DFT results

1. uncovered (111) face of palladium, surface Pd atom (bonded to 9 Pd, and to N and 3 Si of the adsorbate; 0.1 Å below the adsorbate-free surface's top heavy atom) beside reacted trisilylamine (split into H6NSi3 (on Pd) and 3 × H (on Pd)), surface concentration Γ = 0.95 nm⁻²: r2SCAN ΔSCF on r2SCAN+rVV10 geometries (remark: its lab check passed, but had no case like this; other products may be lower) core-level Pd 3d5/2 binding energy (from the Fermi level, calibrated to one measured line) 335.50 eV, core-level Pd 3d5/2 binding-energy shift (relative to the substrate's own line) 0.41 eV, initial-state part of the Pd 3d5/2 shift (relative to the substrate's own line) 0.20 eV, final-state (screening) part of the Pd 3d5/2 shift (relative to the substrate's own line) 0.21 eV